Computed values

PBEsol with a finer k-mesh on r2SCAN+rVV10 geometries run on ferroelectric Pca2_1 Hf0.5Zr0.5O2(001) film sandwiched between W(110) electrodes under short-circuit conditions, 8 cation planes thick, ordered alloy, bcc W strained to fit the film, single domain, polarization counted from cubic fluorite, with Ga in place of all the outermost cations and 1/2 O removed for each outermost cation at its top interface, at the bottom electrode (remark: the same calculation in r2SCAN+rVV10 missed its lab check; an interface reacted; includes any change in the interface's bonding) finished: change in the electron barrier on polarization switching (pointing away from the electrode minus toward it) = -0.42 eV